Calculated properties

We ran vdW-DF3-opt1 on hexagonal Li$_{2}$NbVSe$_{4}$ (P$\bar{6}$m2, #187) and found that its hole mass (harmonic mean over directions) is 0.974 m_e.

When tetragonal ScPtIn$_{2}$(1 0 0) (I4/mmm, #139) (t$_{film}$ = 9.0 Å) is calculated with LDA (remark: doubtful: it includes the strain energy of another functional's geometry), the surface energy is 1.20 J/m².

We ran PBEsol on a neutral native W interstitial in trigonal Nb$_{3}$WAl$_{2}$C$_{2}$ (P3m1, #156) (supercell size: 32 atoms) and found that its density of states within about 0.4 eV of the Fermi level is 0.415 states/eV per atom.

We ran PBEsol on Re replacing Mn in cubic Mn$_{3}$Co$_{8}$Si$_{5}$ (Pm$\bar{3}$m, #221) (substituted fraction x = 1/6) and found that its net spin moment of the cell is 33.85 μB and its largest spin moment on one atom is 3.133 μB.

We ran PBEsol on a neutral Ti-site vacancy in tetragonal Ti$_{2}$WCu (P4/mmm, #123) (supercell size: 32 atoms) and found that its density of states within about 0.4 eV of the Fermi level is 0.986 states/eV per atom.

When cubic Ta$_{3}$V (Fm$\bar{3}$m, #225) is calculated with r²SCAN, the volume is 17.0 Å³ per atom.

When tetragonal Ru$_{3}$RhAl$_{4}$ (I4/mmm, #139) is calculated with r²SCAN+D3(BJ), the formation energy is -0.87 eV per atom.

When a neutral Hf-site vacancy (site 3 of 3) in trigonal Hf$_{3}$TaS$_{7}$Se (P3m1, #156) (supercell size: 36 atoms) is calculated with r²SCAN-L, the density of states within about 0.4 eV of the Fermi level is 0.315 states/eV per atom.

We ran r²SCAN on monoclinic Pt$_{3}$Si(1 1 0) (t$_{film}$ = 13.6 Å) and found that its surface energy is 1.50 J/m².

When Mg substituting for Mn in AgMnSe2 (R3m) (1 in 7) is calculated with PBEsol (remark: not the ground state), the substitution energy is -1.62 eV.

We ran optB88-vdW on Y replacing La in orthorhombic LaRh$_{2}$P$_{2}$ (Cmme, #67) (substituted fraction x = 1/6) and found that its density of states within about 0.4 eV of the Fermi level is 0.516 states/eV per atom.

When tetragonal Co$_{8}$In(0 0 1) (I4/mmm, #139) (t$_{film}$ = 3.6 Å) is calculated with r²SCAN, the density of states within about 0.2 eV of the Fermi level is 0.657 states/eV per atom, the spin polarisation near the Fermi level is -53.21 % and the largest spin moment on one atom is 1.995 μB.

We ran r²SCAN on hexagonal Ca$_{2}$Cu$_{3}$Zn (P6$_{3}$/mmc, #194) and found that its volume is 17.7 Å³ per atom.

We ran PBEsol+DMFT on a (001) slab of CaCrO$_{3}$ (thickness ≈ 8 Å) (remark: not the ground state) and found that its largest lasting moment of a d shell in the paramagnet is 2.793 μB and its largest instantaneous moment of a d shell is 2.992 μB.

When In6GaSnP6 (P1) (close pair) is calculated with PET-OMAD-S (machine-learned potential), the interaction energy of the pair (negative for attraction) is -0.491 eV.

We ran r²SCAN0 on a neutral O-site vacancy (2-fold site) in rhombohedral Sr$_{3}$Ta$_{2}$O$_{8}$ (R$\bar{3}$m, #166) (supercell size: 52 atoms) and found that its calculated gap between filled and empty levels is 3.962 eV.

When Hf replacing La (site 1 of 2) in hexagonal La$_{4}$MnOSe$_{6}$ (P6$_{3}$mc, #186) (substituted fraction x = 1/8) is calculated with PBEsol, the substitution energy is 2.70 eV.

We ran HSEsol on Pd5SnSe2 (I4/mmm) and found that its density of states within about 0.2 eV of the Fermi level is 0.325 states/eV per atom.

When monoclinic ordered GaP$_{0.75}$Sb$_{0.25}$(0 1 0) (Cm, #8) (t$_{film}$ = 4.0 Å) is calculated with r²SCAN, the electron affinity is 3.62 eV.

We ran r²SCAN on orthorhombic Mg$_{2}$Zn$_{3}$Ga$_{4}$(1 1 0) (Fmmm, #69) (t$_{film}$ = 4.4 Å) (remark: doubtful: the cells may differ in a second way, such as a distortion that only some of them made, so their differences needn't come from the stated change) and found that its work function is 4.18 eV.

When hexagonal YbAgBi(11$\bar{2}$0) (P6$_{3}$mc, #186) (t$_{film}$ = 9.6 Å) is calculated with r²SCAN (remark: 4f levels left out), the electron affinity is 3.77 eV.

When cubic Cs$_{2}$MnBr$_{6}$ (Fm$\bar{3}$m, #225) is calculated with HSE06, the formation energy is -1.35 eV per atom.

When Ti2FeAl3 (P63/mmc) is calculated with r²SCAN, the calculated band gap is 0.00 eV.

When rhombohedral HfZrAsP(11$\bar{2}$0) (R3m, #160) (t$_{film}$ = 5.5 Å) is calculated with PBEsol, the surface energy is 1.94 J/m².

When Ir substituting for W in WAl5 (P6322) (1 in 8) is calculated with PBEsol, the density of states within about 0.4 eV of the Fermi level is 0.229 states/eV per atom.

When a 2D sheet of monoclinic Sn$_{2}$PtS$_{6}$ (C2/m, #12) (1L) is calculated with r²SCAN+D3(BJ), the ionization potential is 6.63 eV.

We ran MACE-MPA-0 (machine-learned potential) on monoclinic La$_{4}$Ni$_{3}$PdZn$_{2}$ (Cm, #8) and found that its formation energy is -0.46 eV per atom.

We ran PBEsol on rhombohedral Ba$_{2}$NiGe (R3m, #160) and found that its formation energy is -0.40 eV per atom.

We ran r²SCAN on a neutral Bi vacancy in RbMgBi (P4/nmm) (24-atom cell) and found that its mean outward shift of the defect site's first shell of neighbours is -0.086 Å and its largest shift of a host atom is 0.093 Å.

When a neutral Ca-on-Pt antisite (13-fold site) in Ba2CaPt7B2 (C2/m) (36-atom cell) is calculated with r²SCAN, the density of states within about 0.4 eV of the Fermi level is 0.281 states/eV per atom.

We ran r²SCAN on orthorhombic K$_{3}$F$_{2}$Br(1 0 0) (Immm, #71) (t$_{film}$ = 8.5 Å) and found that its electron affinity is 0.86 eV.

We ran HISS on the (010) surface of Sr2PbSnO6 (P21/c) (5.9 Å film) and found that its electron affinity is 3.36 eV.